delafossite PtCoO2 (01-12)/orthorhombic FeSe2 (101) junction by r2SCAN+rVV10 → shortest distance across 2.26 Å, interface dipole 0.57 eV
Pm-3m HfRu(111) on R-3c FeBO3(0001) by r2SCAN+rVV10 → shortest distance across 2.16 Å, interface dipole -2.08 eV
I4/mmm In(101) on Pm-3m SrTiO3(100) by r2SCAN+rVV10 → shortest distance across 2.34 Å, interface dipole 2.34 eV
orthorhombic LaRh (010)/rhombohedral La4Ti3O12 (0001) junction by r2SCAN+rVV10 → shortest distance across 2.44 Å, interface dipole 0.73 eV
rhombohedral B13C2 (0001)/palmierite-type Ba3P2O8 (0001) junction by r2SCAN+rVV10 → shortest distance across 1.53 Å, interface dipole 3.62 eV
orthorhombic NiGe (101)/antifluorite Na2O (111) junction by r2SCAN+rVV10 → shortest distance across 1.86 Å, interface dipole 3.18 eV
I4/mcm V5Si3(110) on I41/amd TbVO4(100) by r2SCAN+rVV10 → shortest distance across 1.90 Å, interface dipole -0.39 eV
L12 ScRh3 (100)/tetragonal HfO2 (001) junction by r2SCAN+rVV10 → shortest distance across 2.02 Å, interface dipole 0.34 eV